Simulation summary

With r2SCAN, we obtain for rhombohedral BaSr$_2$Mg$_2$In$_2$ (11$\bar{2}$0) in R$\bar{3}$m (10.4 Å film) a work function of 3.1 eV.
Calculations on the (001) surface of Sr2FeO3 in Immm (12.4 Å film) with r2SCAN yield a work function of 1.4 eV.
Calculations on the (001) surface of Hf2NiGe2 in C2/m (8.5 Å film) with r2SCAN yield a work function of 3.9 eV.
Calculations on orthorhombic Sr$_3$Pd$_2$As$_3$ (110) in Cmcm (8.1 Å film) with PBEsol yield a work function of 3.3 eV.